{"compound": "SrIr2P2", "space_group": "I4/mmm", "system": "+1.5% strain applied along the [110] axis", "method": "DFT-PBEsol", "DOS within ~0.2 eV of EF [states/eV per atom]": 0.386, "E_strain [meV/atom]": 3.524, "applied uniaxial stress (σ > 0 for tension) [GPa]": 3.991}
{"compound": "Li2TiF6", "space_group": "P4_2/mnm", "system": "+0.8% equibiaxial strain in (100)", "method": "GW (G0W0@r2SCAN)", "calculated Eg (direct) [eV]": 8.770}
{"compound": "GeSe3", "space_group": "P2_1/m", "method": "r2SCAN+rVV10", "cell volume per atom [Å3/atom]": 24.7}
{"compound": "Cs2H2Te", "space_group": "C2/c", "system": "+2% equibiaxial strain in (010), other strain components zero", "method": "DFT-r2SCAN", "E_strain [meV/atom]": 2.046, "⟨σ∥⟩ (tension positive) [GPa]": 0.442}
{"compound": "Pt2Al", "space_group": "Pnma", "system": "+2.4% equibiaxial strain in (010), other strain components zero", "method": "EAM (force field)", "remark": "doubtful: it relaxed to a cell whose proportions differ from the given one's by over 8%", "E_strain [meV/atom]": 23.03, "⟨σ∥⟩ (tension positive) [GPa]": 9.282}
{"compound": "CoCu11", "space_group": "C2/m", "system": "+4.5% equibiaxial strain in (010), other strain components zero", "method": "DFT-HSE06", "calculated Eg [eV]": 0.00}
{"compound": "TaMo2", "space_group": "Fd-3m", "method": "PET-OMat-S (machine-learned potential)", "formation energy [eV/atom]": 0.04}
{"compound": "K3AuS2", "space_group": "R32", "method": "MACE-MPA-0 (machine-learned potential)", "cell volume per atom [Å3/atom]": 41.2}
{"compound": "AgNbO3", "space_group": "C2/m", "method": "DFT-r2SCAN", "strong-absorption edge at α = 10 × 10⁴ cm⁻¹ [eV]": 3.091, "reflectance at 589 nm [%]": 18.71, "refractive index n (λ = 589 nm)": 2.524, "optical constant k at λ = 589 nm": 0.000, "refractive index n (λ = 193 nm)": 2.040, "optical constant k at λ = 193 nm": 1.129}
{"compound": "hexagonal Gd2O3", "space_group": "P-3m1", "system": "+1.6% biaxial strain in the (11-20) plane", "method": "PBE0", "maximum site-projected spin moment [μB]": 6.844}
{"compound": "NbMo", "space_group": "Pm-3m", "method": "AM05", "DOS within ~0.2 eV of EF [states/eV per atom]": 0.579, "mean carrier speed at the Fermi energy [10⁵ m/s]": 8.415}
{"compound": "C4H12F4O2Se2Sn2", "space_group": "P-1", "method": "rVV10", "calculated Eg (direct) [eV]": 3.692}